amorphous In-Ga-Zn-O (In:Ga:Zn = 2:3:1), O atom (neighbours Ga at 1.96 Å (which has 4 O), In at 2.22 Å (5 O), In at 2.27 Å (5 O), In at 2.30 Å (6 O); 2.42 Å from the defect) at an O vacancy (charge +2; the missing O was bonded to 4 In; nearest metals In at 2.2 Å, In at 2.4 Å, In at 2.6 Å, Ga at 2.7 Å and In at 2.8 Å) by HSE06 on r2SCAN geometries (remark: such values missed their lab check; a learned potential made the glass) => NQCC C_Q for ¹⁷O 3.13 MHz, η$_Q$ 0.59